Computed values

DFT-r2SCAN gives Co2WHfSi2 in P-4m2 a total magnetic moment per atom of 0.00 μB per atom.

DFT-r2SCAN predicts that Ge3Si in I-42d has a total magnetic moment per atom of 0.00 μB per atom.